Simulation summary

MgCdZn<sub>5</sub>Te<sub>7</sub> (R3m) was studied in r2SCAN, where its minimum optical phonon frequency ω<sub>min</sub> at the Γ point (imaginary modes negative) equals 20.02 1/cm.